DFT (r2SCAN) gives (11-21)/(11-21) symmetric tilt interface with common [1-100] axis between two grains of hcp Zr (remark: not checked against measurements) a work of cleaving the perfect crystal on the boundary's planes of 3.68 J/m².
DFT (r2SCAN) predicts that the Σ31 (651)[-111] symmetric tilt grain boundary in bcc Ta (remark: not checked against measurements) has a work of cleaving the perfect crystal on the boundary's planes of 5.46 J/m².
DFT (r2SCAN) predicts that the Σ25 (430)[001] symmetric tilt grain boundary in diamond-cubic Ge (remark: not checked against measurements) has a work of cleaving the perfect crystal on the boundary's planes of 2.37 J/m².
DFT (r2SCAN) predicts that the Σ3 (11-1)/(-1-15)[1-10] asymmetric tilt grain boundary in diamond-cubic Si (remark: not checked against measurements) has a work of cleaving the perfect crystal on the boundary's planes of 3.40 J/m².
DFT (r2SCAN) gives the Σ11 (441)/(-2-25)[1-10] asymmetric tilt grain boundary in fcc Au (remark: not checked against measurements) a work of cleaving the perfect crystal on the boundary's planes of 2.08 J/m².
DFT (r2SCAN) predicts that the asymmetric Σ11 CSL [1-10] tilt boundary joining the (441) and (-2-25) planes of two fcc silver grains (remark: not checked against measurements) has a work of cleaving the perfect crystal on the boundary's planes of 2.11 J/m².
DFT (r2SCAN) gives a twin boundary along (413) in the β phase of tin (remark: not checked against measurements) a work of cleaving the perfect crystal on the boundary's planes of 0.96 J/m².